Computed values

Cu6SnWSe4S4 (space group Imm2) was studied in HSE06, where its ΔH_mix relative to Cu6SnWSe8 (F-43m) and Cu6SnWS8 (F-43m) equals 2.333 meV atom⁻¹.
rhombohedral Cu6SnWSeS7 (space group R3m) was studied in HSE06, where its ΔH_mix relative to Cu6SnWSe8 (F-43m) and Cu6SnWS8 (F-43m) equals -1.606 meV atom⁻¹.